Simulation summary

formula & space group & case & functional & remark & result \\
\hline
MnAgSe2 (11-20) surface & P-3m1 & slab thickness = 3.8 Å & HSE12 & - & largest spin moment on one atom 4.302 μB \\
Ru6ZrSc5 (001) surface & Immm & slab thickness = 20.2 Å & PET-OMAD-S (machine-learned potential) & - & surface energy 2.01 J/m2 \\
Ti3Pt2NiSi3 & Imm2 & (010) surface, 12.2 Å film & r²SCAN & - & mean distance to the nearest neighbour 2.405 Å; distance between the film's outermost nuclei 10.06 Å; shortest distance between two atoms 2.326 Å \\
Zn2CdS2Te (11-20) surface & P3m1 & slab thickness = 6.1 Å & WC & - & electron affinity 3.55 eV \\
GeBi2Se4 & R-3m & neutral point defect Se_Bi, +0.8% biaxial epitaxial strain on (0001) (ordered-phase indexing), 28-atom simulation cell, elemental phases as reference & BEEF-vdW & doubtful: it includes the strain energy of another functional's geometry & formation energy -0.51 eV \\
2H-SnS2 & P-3m1 & Re substituting for Sn, 1 in 9 & TASK & - & net spin moment of the cell 3 μB; largest spin moment on one atom 2.264 μB \\
HfGa2-type Al2Ti & - & point defect Ta_Ti, substitution level 1/8 & r²SCAN & - & density of states within about 0.4 eV of the Fermi level 0.428 states/eV per atom \\
CuNi14Cr & P4/mmm & neutral point defect B_i, 32-site supercell & r²SCAN & - & density of states within about 0.4 eV of the Fermi level 1.122 states/eV per atom; spin polarisation near the Fermi level -44.49 %; net spin moment of the cell 21.69 μB; largest spin moment on one atom 2.732 μB \\